Calculated properties

* orthorhombic YZn3Ni2 (No. 65): HSE06 heat of formation -0.33 eV/atom
* monoclinic Mg3CdHg2Se6 (No. 12), using the Mg3CdHg2S6 cell parameters: PBEsol (remark: without LO-TO splitting) highest-frequency Γ mode without LO–TO splitting 353 cm^-1
* trigonal Bi2STeCl2 (No. 156): DSH calculated E_g^dir 1.939 eV
* Rb2NaRhI2Br4 (C2/m): PBEsol (remark: doubtful) harmonic average of the effective mass of holes over crystal directions 2.954 m0
* triclinic Cs2RbK3TeS2Se3 (No. 1): HSE06 density 3.112 g/cm³, mean nearest-neighbour distance 2.894 angstrom, lattice parameter a 8.331 angstrom, unit-cell parameter b 8.341 angstrom, lattice parameter c 8.391 angstrom, average nearest-neighbor distance around Rb (CN = 12) 4.067 angstrom
* rhombohedral Li3MoO3F3 (No. 146), +2% biaxial strain parallel to (0001): PBEsol calculated bandgap energy 4.03 eV
* CoMoCu (P4/nmm): PET-OMat-S (machine-learned potential) bulk modulus 189 GPa
* Zn5S4Te (I-4m2): TM (remark: doubtful: the cell isn't fully relaxed) cell volume per atom 20.9 Å3/atom